Simulation summary

According to CCSD(T)//ωB97X-D3(BJ), the gas-phase dissociative electron attachment e⁻ + ZrCpMe → ZrCp⁻ + CH3 (remark: not checked against measurements) has a 0 K thermochemical threshold energy of 2.27 eV. According to B2GP-PLYP-D3(BJ)//ωB97X-D3(BJ), the gas-phase ion-pair formation e⁻ + ReOF5 → ReOF4⁺ + F⁻ + e⁻ (remark: not checked against measurements) has a 0 K thermochemical threshold energy of 9.85 eV. At the PBE0-D3(BJ)//ωB97X-D3(BJ) level, ion-pair production in the gas phase (e + RuH(PF3)3 → Ru(PF3)3⁺ + H⁻ + e) (remark: not checked against measurements) shows a 0 K thermochemical threshold energy of 9.48 eV. According to r2SCAN-D4//ωB97X-D3(BJ), the gas-phase ion-pair formation e⁻ + NbF5(PH3) → NbF4(PH3)⁺ + F⁻ + e⁻ (remark: not checked against measurements) has a 0 K thermochemical threshold energy of 9.35 eV. At the CCSD(T)//ωB97X-D3(BJ) level, the gas-phase dissociative electron attachment e⁻ + iPrOH → CH3CH(CH2)OH + H⁻ (parent molecule: isopropanol) (remark: not checked against measurements) shows a 0 K thermochemical threshold energy of 3.61 eV. At the ωB97M-V//ωB97X-D3(BJ) level, the gas-phase dissociative ionization e⁻ + InMe(hfac) → InMe⁺ + hfac + 2 e⁻ (hfac: hexafluoroacetylacetonato) (remark: not checked against measurements) shows a 0 K thermochemical threshold energy of 10.11 eV. According to B2GP-PLYP-D3(BJ)//ωB97X-D3(BJ), the gas-phase dissociative ionization e⁻ + Co(MeCp)(CO) → Co(CO)⁺ + MeCp + 2 e⁻ (remark: not checked against measurements; spin-contaminated) has a 0 K thermochemical threshold energy of 10.64 eV. According to CCSD(T)//ωB97X-D3(BJ), the gas-phase EI fragmentation pathway CFCl3 + e⁻ → CCl3 + F⁺ + 2e⁻ has a 0 K thermochemical threshold energy of 21.83 eV. According to r2SCAN-D4//ωB97X-D3(BJ), the XeF3⁺ + F + 2e⁻ channel in electron ionization of gaseous XeF4 (remark: not checked against measurements) has a 0 K thermochemical threshold energy of 13.27 eV. According to ωB97M-V//ωB97X-D3(BJ), electron-impact cracking of CH2FCH=CH2 gas to CHFCHCH2⁺ + H + 2e⁻ (parent molecule: 3-fluoropropene) has a 0 K thermochemical threshold energy of 11.32 eV. At the B2GP-PLYP-D3(BJ)//ωB97X-D3(BJ) level, the gas-phase EI fragmentation of Rh(allyl) giving [allyl]⁺ + Rh + 2e⁻ (remark: not checked against measurements; a ground state's spin is unsure; an atom's spin-orbit lowering may be too small) shows a 0 K thermochemical threshold energy of 11.27 eV. At the r2SCAN-D4//ωB97X-D3(BJ) level, the gas-phase dissociative electron attachment e⁻ + GeHEt3 → GeEt3 + H⁻ (remark: not checked against measurements) shows a 0 K thermochemical threshold energy of 2.81 eV. At the r2SCAN-D4//ωB97X-D3(BJ) level, the YCl2⁺ + Cl + 2e⁻ channel in electron ionization of gaseous YCl3 (remark: not checked against measurements) shows a 0 K thermochemical threshold energy of 11.84 eV. According to PBE0-D3(BJ)//ωB97X-D3(BJ), the gas-phase dissociative electron attachment e⁻ + AlMe2(SH) → AlMe2⁻ + SH (remark: not checked against measurements) has a 0 K thermochemical threshold energy of 3.32 eV. At the ωB97M-V//ωB97X-D3(BJ) level, the gas-phase dissociative electron attachment e⁻ + SiMe2(NC4H8) → SiMe(NC4H8)⁻ + CH3 (ligand: pyrrolidino) (remark: not checked against measurements) shows a 0 K thermochemical threshold energy of 2.17 eV. According to B2GP-PLYP-D3(BJ)//ωB97X-D3(BJ), the MoO2I⁺ + Cl + 2e⁻ channel in electron ionization of gaseous MoO2ClI (remark: not checked against measurements) has a 0 K thermochemical threshold energy of 13.05 eV. At the r2SCAN-D4//ωB97X-D3(BJ) level, the H-loss channel forming FeH(CO)2⁻ in DEA to gaseous FeH2(CO)2 (remark: not checked against measurements) shows a 0 K thermochemical threshold energy of 0.49 eV. According to PBE0-D3(BJ)//ωB97X-D3(BJ), the gas-phase dissociative ionization e⁻ + GaH2F → GaHF⁺ + H + 2 e⁻ (remark: not checked against measurements) has a 0 K thermochemical threshold energy of 11.17 eV. According to ωB97M-V//ωB97X-D3(BJ), the MoO2Br⁺ + Cl + 2e⁻ channel in electron ionization of gaseous MoO2ClBr (remark: not checked against measurements) has a 0 K thermochemical threshold energy of 13.42 eV. According to PBE0-D3(BJ)//ωB97X-D3(BJ), the gas-phase dissociative electron attachment e⁻ + WCl5(OEt) → WCl4(OEt)⁻ + Cl (remark: not checked against measurements) has a 0 K thermochemical threshold energy of -0.35 eV. According to r2SCAN-D4//ωB97X-D3(BJ), the gas-phase ion-pair formation e⁻ + Si(nPr)(OMe)3 → Si(nPr)(OMe)2⁺ + OCH3⁻ + e⁻ (remark: not checked against measurements) has a 0 K thermochemical threshold energy of 9.37 eV. According to r2SCAN-D4//ωB97X-D3(BJ), the gas-phase EI fragmentation pathway SnClI3 + e⁻ → SnClI2 + I⁺ + 2e⁻ (remark: not checked against measurements) has a 0 K thermochemical threshold energy of 12.59 eV. According to PBE0-D3(BJ)//ωB97X-D3(BJ), the gas-phase dissociative ionization e⁻ + OsCp2 → OsCp⁺ + Cp + 2 e⁻ (remark: not checked against measurements) has a 0 K thermochemical threshold energy of 12.79 eV. At the PBE0-D3(BJ)//ωB97X-D3(BJ) level, the gas-phase dissociative ionization e⁻ + MePO3H2 → CH2P(O)(OH)2 + H⁺ + 2 e⁻ (parent molecule: methylphosphonic acid) (remark: not checked against measurements) shows a 0 K thermochemical threshold energy of 17.92 eV. At the CCSD(T)//ωB97X-D3(BJ) level, the gas-phase dissociative electron attachment e⁻ + SnF3(OH) → SnF2(OH)⁻ + F (remark: not checked against measurements) shows a 0 K thermochemical threshold energy of 0.97 eV. At the r2SCAN-D4//ωB97X-D3(BJ) level, the gas-phase ion-pair formation e⁻ + GeMe2F2 → GeMe2F⁺ + F⁻ + e⁻ (remark: not checked against measurements) shows a 0 K thermochemical threshold energy of 9.46 eV. At the ωB97M-V//ωB97X-D3(BJ) level, the gas-phase dissociative ionization e⁻ + EtCHO → CH3CH2CO⁺ + H + 2 e⁻ (parent molecule: propanal) shows a 0 K thermochemical threshold energy of 10.49 eV. According to PBE0-D3(BJ)//ωB97X-D3(BJ), the gas-phase dissociative ionization e⁻ + V(SH)3 → V(SH)2 + SH⁺ + 2 e⁻ (remark: not checked against measurements) has a 0 K thermochemical threshold energy of 13.26 eV. At the r2SCAN-D4//ωB97X-D3(BJ) level, the gas-phase ion-pair formation e⁻ + MoO2Cl(OiPr) → MoO2Cl⁻ + OiPr⁺ (rearranged) + e⁻ (remark: not checked against measurements; a ground state's spin is unsure) shows a 0 K thermochemical threshold energy of 7.68 eV. At the r2SCAN-D4//ωB97X-D3(BJ) level, the gas-phase ion-pair formation e⁻ + In(SiMe3)Cl2 → In(SiMe3)Cl⁺ (rearranged) + Cl⁻ + e⁻ (remark: not checked against measurements) shows a 0 K thermochemical threshold energy of 5.51 eV. According to r2SCAN-D4//ωB97X-D3(BJ), the gas-phase dissociative electron attachment e⁻ + EtNH2 → NHEt⁻ + H (parent molecule: ethylamine) (remark: not checked against measurements) has a 0 K thermochemical threshold energy of 3.57 eV. At the r2SCAN-D4//ωB97X-D3(BJ) level, ion-pair production in the gas phase (e + SeOCl → SeCl⁺ + O⁻ + e) (remark: not checked against measurements) shows a 0 K thermochemical threshold energy of 11.96 eV.